First-principles data

Task: estimate the DFT-r2SCAN result for the (114) surface of Co3Ga2Ge2 (Immm).
Answer: surface energy 1.23 J/m²